Calculated properties

[r2SCAN] Ti3V5Co8Cu3Si8 [Pmm2], (021) surface, no spin (remark: may be polar): γ_surf = 2.57 J/m^2
[r2SCAN] La2Ti3O9 [Cm], (110) surface: γ_surf = 1.21 J/m^2
[r2SCAN] SnNb2O7 [C2/c], (311) surface: γ_surf = 1.12 J/m^2
[r2SCAN] GaCo3Sc2(01-12) [R-3m]: γ_surf = 1.97 J/m^2
[r2SCAN+rVV10] BaSnO [P4/nmm], (102) surface (remark: perhaps lowered by a distortion): γ_surf = 0.37 J/m^2
[r2SCAN+rVV10] Sc2KAsS2(10-11) [P63/mmc] (remark: may be polar): γ_surf = 0.88 J/m^2
[r2SCAN] Mo2ThO8(203) [P4/mcc] (remark: perhaps lowered by a distortion): γ_surf = 0.46 J/m^2
[r2SCAN+U+rVV10] AlNi2LiO6(001) [C2/m], ISPIN = 1: γ_surf = 0.55 J/m^2
[r2SCAN] ZrSF2(001) [Pmma]: γ_surf = 0.53 J/m^2
[r2SCAN] pyrite-type OsS2 [Pa-3], (111) surface: γ_surf = 1.82 J/m^2
[r2SCAN] PbTaHf2B4(001) [Immm]: γ_surf = 0.39 J/m^2
[r2SCAN] TiLa2N3(11-1) [C2/c]: γ_surf = 1.19 J/m^2